{"compound": "diamond cubic Si", "space_group": "#227", "system": "gallium-platinum pair (GaSi–PtSi), charge 0, spin 1/2, about Cs symmetry, nucleus: Ga with 3 Si at 2.39 to 2.41 Å and 1 Pt at 2.50 Å, part of the defect, 2.5 Å from the atom with the most spin", "method": "PBEsol on HSE06 geometries", "remark": "the isotropic part lacks core polarization", "isotropic ⁶⁹Ga hyperfine coupling a [MHz]": -23.3, "axial ⁶⁹Ga hyperfine coupling b (A∥ = a + 2b) [MHz]": 3.87}